{"compound": "cubic boron arsenide", "space_group": "F-43m, #216", "system": "point defect C_B, charge state q = 0, spin S = 1/2", "method": "hybrid DFT (HSE06)", "remark": "rough, as its electronic state depends on the k-points; the force constants are rough", "stretching force constant between carbon and each of its 4 nearest arsenic atoms [eV/Å²]": 5.3}